compound  symmetry  system  theory  remark  ⁹¹Zr anisotropic hyperfine coupling constant b (A∥ = a + 2b) [MHz]
monoclinic ZrO2  P21/c  F on O's site next to interstitial F, charge +1, spin 1/2, on the O site with 3 Zr at a mean 2.09 Å, about C1 symmetry, nucleus: Zr with 7 O at 2.06 to 2.32 Å and 1 F at 2.18 Å, 2.24 Å from the atom with the most spin  HSE06  the isotropic part lacks core polarization  -1.27
HZO  Pc  fluorine–lanthanum defect pair (F_O–La_Hf), polar orthorhombic phase, Hf and Zr in alternate (001) planes, charge -1, spin 1/2, on the O site with 1 Hf and 2 Zr at a mean 2.11 Å, about C1 symmetry, nucleus: Zr with 7 O at 2.07 to 2.21 Å, 3.31 Å from the atom with the most spin  HSE06  hardly checked against measurements for such a metal; the orbital term is left out, and may be large; the isotropic part lacks core polarization  -3.15